With r2SCAN+rVV10, we obtain for the band of the Si-O stretch of OH bonded to Si and Zr (one mode per cell) at the reacting site before the step Zr-O-H* + Hf(NMe2)4 → Zr-O-Hf(NMe2)3* + HNMe2 (earlier: ZrCl4 binds at O-H and loses Cl as HCl, then H2O replaces the grafted group's Cl with OH, releasing HCl (three times)) on α-cristobalite SiO₂(101) surface with 4.9 single silanol groups per nm² (cell area 1.6 nm²) (remark: not checked against measurements) a per-cell infrared absorption intensity for light polarized normal to the surface of 40 km/mol.
With rev-vdW-DF2, we obtain for the band of the In-O stretch of OH bonded to Hf and In (one mode per cell) at the reacting site after the step O-HfCl3* + H2O → O-HfCl2(OH)* + HCl (earlier: HfCl4 binds at O-H and loses Cl as HCl) on a-InGaZnO₄ with 6.9 surface OH sites per nm² (cell area 1.2 nm²) (remark: such values missed their lab check in r2SCAN+rVV10; one small patch, and a learned potential made the glass; other bonds also changed, which the equation doesn't show; the product may have lower forms) a harmonic wavenumber of 480 cm^-1.